## Fe_Ga near the a-Al2O3/a-InGaZnO4 interface, 0.4 Å into the amorphous InGaZnO4 from interface 2, at a site bonded to 5 O
TASK results
remark: one site in one model; one charge is only metastable; the glass itself may hold the carrier
transition level above valence band of amorphous InGaZnO4 (0/-1): 2.92 eV

## W_Ga near the a-HfO2/a-InGaZnO4 interface, 1.4 Å into the amorphous InGaZnO4 from interface 1
TASK results
remark: one site in one model; one charge is only metastable; the glass itself may hold the carrier; includes a wider rearrangement of the stack
transition level above valence band of amorphous InGaZnO4 (+3/+2): 2.79 eV
transition level above valence band of amorphous InGaZnO4 (+2/+1): 3.31 eV
transition level above valence band of amorphous InGaZnO4 (+2/0): 3.13 eV